| formula | system | functional | remark | ¹⁷O quadrupole coupling constant (C_Q) [MHz] | EFG tensor asymmetry |
|---|---|---|---|---|---|
| low-density non-crystalline InGaZnO4 (mass density 4.75 g/cm³) | O atom (bonded to 1 In, 1 Ga and 2 Zn; 3.98 Å from the defect) at interstitial H (charge -1; as H on metal; nearest metals Ga at 1.7 Å, Zn at 1.8 Å, Ga at 3.1 Å, In at 3.4 Å and In at 3.5 Å) | DFT (r2SCAN) | such values missed their lab check; a learned potential made the glass; usually not the lowest form at this charge | -4.38 | 0.66 |